Calculated properties

| compound | system | theory | remark | absolute IR intensity A per cell (E-field perpendicular to the surface) [km/mol] |
|---|---|---|---|---|
| Q³ α-cristobalite SiO₂(101) surface (4.9 SiOH nm⁻²) | band of the symmetric Si-O stretch of O bonded to two Si (mixed with the symmetric Si-O stretch of O bonded to C and Si; skeletal bend at Si bonded to four O; one mode per cell) at the reacting site after the step O-H* + Si(nPr)(OMe)3 → O-Si(OMe)3* + C3H8, cell covering 1.6 square nanometres | rev-vdW-DF2 | not checked against measurements; the product may have lower forms | 3.5 |